Simulation summary

Mg3GaAlO6 in R3m, rhombohedral (+1.5% uniaxial strain along [0001], other dimensions held) was studied in PBE, where its conduction-band effective mass equals 0.33 m₀. InBi in Immm (-1% uniaxial strain along [100]) was studied in PBEsol, where its mean density of states in a window of roughly ±0.2 eV centred on EF equals 0.448 states/eV per atom, its mean Fermi velocity ⟨vF⟩ equals 11.65 10⁵ m/s and its uniaxial stress (tension positive) equals -1.050 GPa. Within r²SCAN+rVV10, PbCdS2 in Cm (at 0.5 GPa) is found to have a unit-cell parameter a of 11.72 angstrom, a lattice constant b of 3.912 angstrom, a c of 4.084 angstrom, a ρ_calc of 6.806 g/cm^3, an average distance from each atom to its closest neighbor of 2.678 angstrom and a smallest first-neighbour distance of lead of 2.836 angstrom. MgZn7O8 in R3m, rhombohedral (-0.5% biaxial strain in the (10-10) plane) was studied in LDA, where its directionally averaged hole effective mass (harmonic mean) equals 0.460 m₀. Pt2As in P4/nmm, tetragonal was studied in PBE, where its formation enthalpy equals -0.03 eV/atom. Within PBE, Sr2TiSnO6 in P4/mmm, tetragonal (on the lattice of Ba2TiSnO6) is found to have an average distance from each atom to its closest neighbor of 2.196 angstrom and a mean bond length between the Sr site and its 12 nearest neighbours of 2.901 angstrom. In2SbBi in R3m, rhombohedral (-1.6% biaxial strain in the (0001) plane) was studied in PET-OMAD-S (machine-learned potential), where its average volume per atom equals 35.4 Å³ per atom. Within MACE-MPA-0 (machine-learned potential), SiGe in P3m1, trigonal (+2% biaxial strain in the (0001) plane) is found to have an average volume per atom of 22.5 Å³ per atom. Within GLLB-SC, Zn4S3Se in P3m1 (+2% uniaxial strain along [0001]) is found to have a conduction-band effective mass of 0.19 m₀. Rb2LuAgI6 in Fm-3m was studied in PBE (remark: doubtful: it includes the strain energy of another functional's geometry), where its formation enthalpy equals -1.27 eV/atom. Within PBE, Ba3HfTi2O9 in P4mm, tetragonal is found to have an average volume per atom of 13.7 Å³ per atom. Within PBE, Cr4Ir7Sn6 in Im-3m is found to have a magnetic moment per atom of 0.82 μ_B/atom.